Computed values

DFT-r2SCAN predicts that Cu1 Ni3(101̄4) surface (R3̄m) (terminated by Cu1 Ni3 over Cu1 Ni3) has a local magnetic moment of the topmost Ni atoms of 0.82 μB. DFT-r2SCAN gives the (12-30) surface of Gd3MnAlS7 (P63) (ending in 2 S over S) a local magnetic moment of the topmost Gd atoms of 6.94 μB and a local magnetic moment of the topmost Mn atoms of 4.06 μB. r2SCAN+U+rVV10 gives Br4 Cs2 Mn1(100) surface (Pnma) (terminated by Cs over Br and Cs) a local magnetic moment of the topmost Mn atoms of 4.38 μB. DFT-r2SCAN predicts that shandite Co₃In₂S₂(101̄1) surface (terminated by half a layer of CoIn over S) has a local magnetic moment of the topmost Co atoms of 1.59 μB. r2SCAN+U gives gillespite-type CaCrSi₄O₁₀(001) surface (terminated by half a layer of Ca over CrO₄) a local magnetic moment of the topmost Cr atoms of 2.98 μB. DFT-r2SCAN gives the (110) surface of CaCu3O4 (Pm-3n) (ending in half a plane of CuO2 over Cu) a local magnetic moment of the topmost Cu atoms of 0.45 μB. DFT-r2SCAN gives Cu1 Ga2 O10 Se3(010) surface (Pmna) (terminated by half a layer of O over Se, Ga, 2 O, half a layer of O and O) a local magnetic moment of the topmost Cu atoms of 0.65 μB. DFT-r2SCAN predicts that the (011) surface of V8O15 (P-1) (ending in O over O and 2 O) has a local magnetic moment of the topmost V atoms of 0.80 μB. DFT-r2SCAN predicts that Cu1 In1 Ti1(010) surface (Cmcm) (terminated by TiIn over Cu) has a local magnetic moment of the topmost Ti atoms of 0.75 μB. r2SCAN+U gives Fe2 O14 P4 Sr1(001) surface (P1̄) (terminated by half a layer of SrFe over O) a local magnetic moment of the topmost Fe atoms of 3.82 μB. r2SCAN+U gives Ge2 Mo1 O6(100) surface (C2/c) (terminated by half a layer of O over Ge, half a layer of O and O) a local magnetic moment of the topmost Mo atoms of 0.48 μB. DFT-r2SCAN predicts that La1 Mn1 N2(101) surface (Pmmn) (terminated by La over MnN) (remark: The ionisation energy lies outside the usual range, so it may be wrong) has a local magnetic moment of the topmost Mn atoms of 2.92 μB. DFT-r2SCAN gives Ba1 La2 Mn1 S5(112) surface (I4/mcm) (terminated by half a layer of Mn₂S₂ over S) a local magnetic moment of the topmost Mn atoms of 4.04 μB. DFT-r2SCAN gives Mg1 Si2 Yb2(201) surface (P4/mbm) (terminated by Si over Yb) a local magnetic moment of the topmost Yb atoms of 0.12 μB. r2SCAN+U gives F3 O1 W1(101) surface (P2₁2₁2₁) (terminated by F over half a layer of F, F, F and W) a local magnetic moment of the topmost W atoms of 0.42 μB. DFT-r2SCAN gives Co1 Si1 V1(101) surface (Pnma) (terminated by VSi over V) a local magnetic moment of the topmost V atoms of 1.49 μB. r2SCAN+U gives Co1 O4 S1(110) surface (Cmcm) (terminated by half a layer of Co over O) a local magnetic moment of the topmost Co atoms of 2.51 μB. r2SCAN+rVV10 gives C₁₀H₁₈Cu₂N₄O₁₀(011̄) surface (P1̄) (terminated by H over H, half a layer of H and N) a local magnetic moment of the topmost Cu atoms of 0.64 μB. DFT-r2SCAN gives Bi3 S1 Sc5(112̄2) surface (P6₃/mcm) (terminated by Bi over 2 Sc) a local magnetic moment of the topmost Sc atoms of 0.38 μB. r2SCAN+U gives Co1 Mg5 O6(101̄) surface (C2/m) (terminated by Co1 Mg5 O6 over Co1 Mg5 O6) a local magnetic moment of the topmost Co atoms of 2.59 μB. r2SCAN+U gives perovskite ScCrO₃(121) surface (terminated by O over 2 O, O, O, Sc and Sc) a local magnetic moment of the topmost Cr atoms of 2.29 μB. r2SCAN+U gives the (211) surface of RbMnCl3 (Pm-3m) (ending in half a plane of Cl over RbMnCl) a local magnetic moment of the topmost Mn atoms of 4.24 μB. DFT-r2SCAN gives O2 Sn1 V1(0001) surface (R3̄m) (terminated by half a layer of Sn over O) a local magnetic moment of the topmost V atoms of 1.41 μB. r2SCAN+rVV10 predicts that Mn1 Te3 Zn2(010) surface (Cc) (terminated by ZnMnTe₂ over Zn₂Te₂) has a local magnetic moment of the topmost Mn atoms of 4.40 μB. DFT-r2SCAN predicts that Ba2 La1 O6 Ru1(001) surface (C2/m) (terminated by half a layer of La over O) has a local magnetic moment of the topmost Ru atoms of 1.45 μB. DFT-r2SCAN predicts that the (100) surface of Gd2GeO5 (Pnma) (ending in Ge over O, half a plane of O, half a plane of O and Gd) has a local magnetic moment of the topmost Gd atoms of 6.81 μB. DFT-r2SCAN predicts that Pd(100) surface (Fm3̄m) (terminated by Pd over Pd) has a local magnetic moment of the topmost Pd atoms of 0.32 μB. DFT-r2SCAN predicts that the (0001) surface of TiNb3S6 (P6322) (ending in half a plane of Ti over 3 S) has a local magnetic moment of the topmost Ti atoms of 1.36 μB. DFT-r2SCAN predicts that the (105) surface of Co2Pt3 (I4/mmm) (ending in Co2Pt3 over Co2Pt3) has a local magnetic moment of the topmost Pt atoms of 0.29 μB and a local magnetic moment of the topmost Co atoms of 2.25 μB. DFT-r2SCAN predicts that Ba1 O6 Pt1 Ta1(0001) surface (P312) (terminated by half a layer of Ba over 3 O) has a local magnetic moment of the topmost Pt atoms of 0.31 μB. DFT-r2SCAN gives Ag2 Ca1 F8 Ir1(001) surface (P2/m) (terminated by half a layer of Ag over F) a local magnetic moment of the topmost Ir atoms of 0.47 μB. r2SCAN+U predicts that the (111) surface of MgVO3 (Cmcm) (ending in O over O and MgV) has a local magnetic moment of the topmost V atoms of 0.67 μB.